In the lab, GaAs (F-43m) shows a Knoop hardness of 750 kgf/mm² (300 K), a longitudinal speed of sound of 5.24 km/s, a transverse speed of sound of 3.35 km/s (single crystal, 300 K, piezoelectrically active shear mode) and a Debye temperature of 344 K (0 K). GaAs was studied in PET-OMat-S+D3(BJ) (machine-learned potential), where its Vickers hardness (empirical model) equals 5.926 GPa, its polycrystalline longitudinal sound velocity equals 4.765 km s⁻¹, its polycrystalline transverse sound velocity equals 2.740 km s⁻¹ and its θ_D^el equals 318.7 K.
CuCo3 [R-3m] was studied in PET-OMat-S (machine-learned potential), where its bulk elastic modulus equals 176 GPa.
ordered NaTa₀.₅Nb₀.₅O₃ [#123] (+1.12% shear strain between [001] and [100]) was studied in DFT-PBEsol, where its strain energy E_s equals 0.373 meV atom⁻¹ and its shearing stress (τ) equals 0.871 GPa.
Within DFT-r2SCAN, La [Im-3m] is found to have a N(E) within ~0.2 eV of E_F of 2.737 states/eV per atom, an average v_F of 2.922 10⁵ m/s and an E − E_hcp of 90.28 meV atom⁻¹.
CdZn₅S₄Se₂ [#156] (+1.6% uniaxial strain along [1-100]) was studied in MS2, where its atomic volume equals 22 A^3/atom.
Within DFT-r2SCAN, an atomically thin sheet of PtSe₂ is found to have an E_vac − E_CBM of 4.4 eV.
RuCuAl2 [P4/mmm] was studied in DFT (LDA), where its atomic volume equals 13 A^3/atom.
Within DFT-PBE, InVSi2S2 [P4mm] is found to have an E_form of -0.1 eV/atom.
Within DFT-PBE, tetragonal perovskite RbTaO₃ [#99] is found to have a mass per unit volume of 7.540 g/cm³, an average nearest-neighbour interatomic distance of 2.131 Å, a lattice constant a of 4.041 Å, a length of lattice vector c of 4.240 Å and a minimum Ta–neighbor distance d_min of 1.869 Å.
Within MACE-MPA-0+D3(BJ) (machine-learned potential), LuAlO₃ [#155] is found to have an E_form of -3.5 eV/atom.
ordered Hf₀.₄Zr₀.₆O₂ [#166] (at 10 GPa) was studied in DFT-PBE, where its direction-averaged hole mass m_h (harmonic mean) equals 0.723 mₑ.
A sheet of BAs was studied in DFT-PBEsol, where its ionisation energy equals 5.0 eV.